Calculated properties

gaseous InH2(PH3), name: dihydrido(phosphine)indium by binary-encounter-Bethe (BEB) theory on G0W0 levels//ωB97X-D3(BJ) (remark: not checked against measurements) -> electron impact energy at maximum σ_ion 62 eV
gaseous ZnEt2(NH3), name: amminediethylzinc by binary-encounter-Bethe (BEB) theory on G0W0 levels//ωB97X-D3(BJ) (remark: not checked against measurements) -> electron impact energy at maximum σ_ion 76 eV